First-principles data

Crystal & Space group & Method & Result \\
\hline
W$_{2}$Mo$_{2}$Se$_{7}$S & P1 & PET-OMat-S+D3(BJ) (machine-learned potential) & highest zone-centre vibration of the computed cell 385.6 cm⁻¹; energy of mixing from WMoSe4 and WMoS4 in the Cm structure -0.808 meV/atom \\
Ta$_{2}$NbIr & Ama2 & r2SCAN+D3(BJ)-ATM & volume 16.9 Å³ per atom \\